First-principles data

1. C on O's site near the interface of amorphous SiO2 on β-Ga2O3(-201), 3.2 Å inside β-phase Ga₂O₃ from interface #1: TASK (remark: one site in one model; includes a wider rearrangement of the stack; an unsure charge correction; its depth differs with its charge; the same calculation in HSE06 missed its lab check) thermodynamic transition level ε(+6/+4) relative to the β-Ga₂O₃ VBM 1.34 eV
2. (101)-oriented alpha-cristobalite SiO₂ with a silanol number of 4.9 OH/nm2 (all single silanols), reaction O-Zr(NEtMe)3* + H2O + H2O → O-Zr(NEtMe)2(OH)* + HNEtMe + H2O (co-reactant's ligand exchange; following O-H* + Zr(NEtMe)4 → O-Zr(NEtMe)3* + HNEtMe; the grafted Zr is bonded to one O and one OH of the surface), A_cell = 1.63 nm²: r²SCAN+rVV10 (remark: other bonds change too; charges from the smooth valence density) net charge on the reacting Zr atom from Bader analysis of the transition state 2.52 e, net charge on the reacting N atom from Bader analysis of the transition state -1.24 e
3. Tb-substituted polar orthorhombic ZrO₂ with Tb on 12.5% of cation sites and 3.12% of the O sites vacant to compensate it, relaxed lattice parameters and positions (zero stress), one Zr₂₈Tb₄O₆₂ SQS, no configurational averaging: DFT-r2SCAN (remark: not checked against measurements; a more distorted form of the stress-free polar phase is lower) B_VRH 200 GPa, Hill average of the shear modulus, μ_H 88 GPa
4. ZrN [Fm-3m], Be migration by the vacancy mechanism, on N's site, paired with a vacancy of N: PBEsol on r²SCAN geometries (remark: not checked against measurements) solute–vacancy binding energy (positive = attractive) 0.21 eV